Within EAM (force field), Fe$_{2}$CoNi intermetallic (space group No. 123) (remark: doubtful: it relaxed to a cell whose proportions differ from the given one's by over 8%) is found to have an elastic stiffness c44 of 116.0 GPa and a ν$_{VRH}$ of 0.345.

Within PET-MAD-S 1.6 (machine-learned potential), Mg$_{2}$Sn$_{3}$Se$_{2}$Te$_{3}$ (space group No. 71) (under biaxial strain of +0.75% in the (001) plane) is found to have a mean atomic volume of 28 A^3/atom.

VFe$_{4}$AlSi$_{2}$ (vanadium iron aluminum silicide) (space group No. 160) (ordered R3m structure with 50% unlike-atom pairs) was studied in r2SCAN meta-GGA, where its crystal density equals 6.926 g/cc and its mean NN distance equals 2.376 Å.

ReCo$_{2}$Si (rhenium cobalt silicide) (space group No. 225) was studied in r2SCAN meta-GGA (remark: doubtful), where its bulk modulus B equals 248 GPa.

Within RPA@PBEsol, TaW$_{2}$Cu intermetallic (space group No. 225) (remark: doubtful: it includes the strain energy of another functional's geometry) is found to have a heat of formation of 0.4 eV atom⁻¹.

MnZrO$_{3}$ (manganese zirconium oxide) (space group No. 161) was studied in DFT (PBEsol), where its maximum site-projected spin moment equals 4.282 μ_B.

Within DFT (PBEsol), MnPt$_{7}$ intermetallic (space group No. 65) (under biaxial strain of -1.5% in the (001) plane) is found to have a mean density of states in a window of roughly ±0.2 eV centred on E$_{F}$ of 1.217 states/eV per atom, a spin polarization ratio near the Fermi energy of 21.46 %, a maximum site-projected spin moment of 3.583 μ_B, a ΔE vs. the undeformed cell of 6.319 meV/atom and a mean in-plane normal stress in the tension-positive convention of -4.763 GPa.

Co$_{3}$Ag$_{6}$Sn$_{2}$Bi intermetallic (space group No. 156) was studied in DFT (PBEsol), where its mean atomic volume equals 17 A^3/atom.